Compound & Symmetry & System & Theory & Remark & Result \\
\hline
AlCu$_3$Ag$_2$ & P2/m & - & HSE12 & - & electronic density of states near the Fermi level (within about 0.2 eV) 0.194 states/eV per atom \\
ZrHf$_2$SiC$_4$ & P3m1 & $\mathrm{In_{Si}}$, substituted fraction x = 1/4 & optB86b-vdW & doubtful & M$_{tot}$ per cell 0.276 μB; largest single-site spin moment (m$_{max}$) 0.033 μB \\
β-PbO2 & P42/mnm & (110) surface, 14.1 Å film & optB86b-vdW & doubtful: it includes the strain energy of another functional's geometry & surface energy γ 0.91 J/m2 \\
Li$_2$HCl & R-3m & - & DFT (r2SCAN) & - & conduction-band effective mass 0.48 m0 \\